* TiN-gated GaN with a 9-monolayer nitride barrier (layer sequence 7×Al, 2×Ga) and In in channel monolayer 2 at strain ε = −2.4%: LDA (remark: planes in order from the GaN) sheet density 10.9 10¹²/cm², ⟨Φ_B⟩ 2.07 eV, buckling of the flattest nitride plane 0.59 Å, 2DEG depth 3.51 Å, subband spacing 1.07 eV
* NbN-gated GaN with a 14-monolayer nitride barrier (layer sequence 9×Al, 1×In, 4×Al) and In in channel monolayer 5 at strain ε = −2%: LDA (remark: planes in order from the GaN) sheet density 18.0 10¹²/cm², buckling of the flattest nitride plane 0.57 Å, 2DEG depth 9.93 Å, subband spacing 0.957 eV